Computed values

crystal, symmetry, system, functional, remark, result
extra O atom at an interstitial site near the amorphous Al2O3/amorphous InGaZnO4 interface, -, "3.9 Å into the amorphous InGaZnO4 from interface 1, bonded to 1 Ga + 2 O at charge +2, bonded to 1 Ga + 2 In at charge -2", TASK, one site in one model; the same calculation in HSE06 missed its lab check, effective correlation energy U (charge -1) 0.05 eV
EtCp adsorbed on Al/Ir-terminated IrAl(110), -, -, rev-vdW-DF2, this method missed its lab check, formation energy (against CH4(g) and H2(g)) 5.65 eV
a-InGaZnO4 at a low density of 4.75 g/cm³, -, "O atom (bonded to 1 Ga and 2 Zn; 3.97 Å from the defect) at interstitial H (charge +1; as a hydroxyl; nearest metals Ga at 2.4 Å, Zn at 2.6 Å, Ga at 3.2 Å, In at 3.2 Å and Ga at 3.4 Å)", HSE06 on r2SCAN geometries, such values missed their lab check; a learned potential made the glass; includes a lasting rearrangement of the glass, quadrupole coupling C_Q of ¹⁷O 4.86 MHz
clean (111) facet of Pt, -, "reaction MoO2Cl2 → MoO2Cl* + Cl* at a full inhibitor layer of aniline (bound by aniline → aniline*; 1.8 per nm²), simulation cell cross-section 1.67 nm²", r2SCAN+rVV10, not checked against measurements; an unconfirmed saddle, "transition-state energy (relative to the separated reactants) -1.63 eV; shift of the transition-state energy by the inhibitor (inhibited less uninhibited surface, each at its best site) -0.04 eV"
electron-attachment-induced cleavage of vapor-phase COF2 into neutral CF2 and the atomic oxygen anion, -, -, r2SCAN-D4//ωB97X-D3(BJ), not checked against measurements, thermochemical threshold energy at 0 K 5.49 eV
gas-phase reaction BHEt2 → BHEt + Et, -, -, ωB97M-V//PBE0-D3(BJ), not checked against measurements, bond dissociation enthalpy at 298 K 426.8 kJ/mol; Gibbs energy of reaction at 298 K and 1 bar 369 kJ/mol; Gibbs energy of reaction at 500 K and 1 bar 329 kJ/mol; Gibbs energy of reaction at 700 K and 1 bar 289 kJ/mol
Sc2RuIn, P4/mmm, -, r2SCAN + spin-orbit coupling + Boltzmann transport, the same calculation in r2SCAN missed its lab check, "electron mean free path at 295 K, as ρλ over the phonon-limited resistivity (along a) 12.6 nm; electron mean free path at 295 K, as ρλ over the phonon-limited resistivity (along c) 13.9 nm; current-weighted electron mean free path at 295 K (along a) 13.5 nm; current-weighted electron mean free path at 295 K (along c) 14.3 nm"
zinc-blende AlSb, -, "Sn replacing Al, charge state +1, free-carrier scattering neglected, defect concentration 1 × 10²⁰ cm⁻³", r2SCAN + T-matrix and Boltzmann transport, this method missed its lab check on dopants that give free carriers; the defect's scattering is probably a little low, mean phonon-defect scattering rate (0.5 THz) 0.047 ns⁻¹; mean phonon-defect scattering rate (1 THz) 1.4 ns⁻¹; mean phonon-defect scattering rate (1.5 THz) 41 ns⁻¹; mean phonon-defect scattering rate (2 THz) 47 ns⁻¹; mean phonon-defect scattering rate (3 THz) 22 ns⁻¹
α-Al2O3, R-3c, "Br migration by the interstitial mechanism, path: the lowest for long-range travel, charge +1", DFT-r2SCAN, a rival form or path lies close; not checked against measurements, lowest principal value of the saddle's elastic dipole less the ground state's orientation average (positive if it expands the crystal) -20.5 eV; middle principal value of the saddle's elastic dipole less the ground state's orientation average (positive if it expands the crystal) -3.0 eV; highest principal value of the saddle's elastic dipole less the ground state's orientation average (positive if it expands the crystal) 17.2 eV
the gas-phase ion-pair formation e⁻ + SnCl3(NHMe) → SnCl2(NHMe)⁺ + Cl⁻ + e⁻, -, -, PBE0-D3(BJ)//ωB97X-D3(BJ), not checked against measurements, thermochemical threshold energy at 0 K 7.82 eV
HF-modified wurtzite ZnO(10-10) (3.0 molecules/nm² adsorbed on the clean surface), -, 1.34 nm^2 surface supercell, r2SCAN+rVV10, from a provisional projection, mean ICOHP of the intact back bonds to O before the modification (surface Zn bonded to 1 F of the added atoms) -2.41 eV; mean ICOHP of the intact back bonds to O after the modification (surface Zn bonded to 1 F of the added atoms) -1.86 eV
"Ni-terminated δ-Ni2Si(001) with a flat, clean surface", -, "cleavage plane chosen to leave the surface layer 0.64 Å above the adjacent (Si) layer, primitive (1×1) cell", PBEsol + Boltzmann transport, the same calculation in r2SCAN missed its lab check on pure metals, "diffuseness 1 - p of electron scattering (share of drift momentum lost, 0 if specular) 0.187; added resistivity times thickness per surface of a thick film (averaged over current directions) 3.41 μΩ cm nm; added resistivity times thickness per surface of a thick film (current along [010]) 3.87 μΩ cm nm; added resistivity times thickness per surface of a thick film (current along [100]) 2.94 μΩ cm nm; diffuseness 1 - p of electron scattering (share of drift momentum lost, 0 if specular) (before relaxation) 0.173; added resistivity times thickness per surface of a thick film (if it were fully diffuse) 18.23 μΩ cm nm"
the reaction HCO* → CH* + O* on Mo/N-terminated β-Mo2N(001), -, -, harmonic transition-state theory on r2SCAN+rVV10//rev-vdW-DF2, the same calculation in rev-vdW-DF2 missed its lab check on barriers, "log10 of the forward rate constant in s⁻¹ (200 °C) 0.4; log10 of the forward rate constant in s⁻¹ (300 °C) 2.6; log10 of the forward rate constant in s⁻¹ (400 °C) 4.2; log10 of the backward rate constant in s⁻¹ (300 °C, per site at unit coverages) -6.6"
uncovered (110) face of molybdenum, -, "surface Mo atom (bonded to H and 10 Mo; level with the adsorbate-free surface's top heavy atom; one of 2 alike) beside reacted PhSH (split into C6H5S (on Mo) and H (on Mo)), 0.89 nm⁻² coverage", r2SCAN ΔSCF on r2SCAN+rVV10 geometries, "its lab check passed, but had no case like this; other products may be lower", "core-level Mo 3d5/2 binding energy (from the Fermi level, calibrated to one measured line) 227.75 eV; core-level Mo 3d5/2 binding-energy shift (relative to the substrate's own line) -0.15 eV; initial-state part of the Mo 3d5/2 shift (relative to the substrate's own line) -0.03 eV; final-state (screening) part of the Mo 3d5/2 shift (relative to the substrate's own line) -0.12 eV"
4H-SiC, "P6_3mc, #186", "pair made of an interstitial F atom and N replacing C, ground-state configuration in each charge state", DFT-HSE06, the pair may not be bound; its two charges lie on unlike sites or axes; not checked against measurements, transition level above the valence band top at a hydrostatic volume change of -1.5% (+2/0) 0.394 eV; transition level above the valence band top at a hydrostatic volume change of +1.5% (+2/0) 0.423 eV; transition level above the valence band top at -2% biaxial strain in the (001) plane (+2/0) 0.470 eV; transition level above the valence band top at +2% biaxial strain in the (001) plane (+2/0) 0.181 eV; transition level above the valence band top at -1% strain under uniaxial stress along [100] in the most favourable orientation (+2/0) 0.368 eV; transition level above the valence band top at +1% strain under uniaxial stress along [100] in the most favourable orientation (+2/0) 0.344 eV
orthorhombic HfO2, "Pca2_1, #29", Au replacing Hf, r2SCAN with HSE06 band edges, -, highest stable charge 1 e; lowest stable charge -3 e